{"compound": "NiInO3", "space_group": "R3c", "method": "r²SCAN+U", "mean atomic volume [Å^3/atom]": 10.6}
{"compound": "monoclinic SrB₂Cl₈", "space_group": "C2/c", "method": "r²SCAN+rVV10 shifted to the HSE06 gap", "refractive index extrapolated to infinite wavelength": 1.70, "high-frequency dielectric constant": 2.89, "n(589 nm)": 1.72, "optical birefringence (λ → ∞)": 0.021, "589 nm birefringence": 0.023, "Abbe's number": 53}
{"compound": "Pb3SnTe4", "space_group": "Pm-3m", "method": "GW (G0W0 from HSE06)", "calculated band gap [eV]": 0.48}
{"compound": "orthorhombic FrCuZrS₃", "space_group": "Cmcm", "method": "r2SCAN", "energy above the convex hull [meV atom⁻¹]": 0.0, "crystal density [g/cm³]": 5.29, "formation energy with SOC [eV per atom]": -1.472}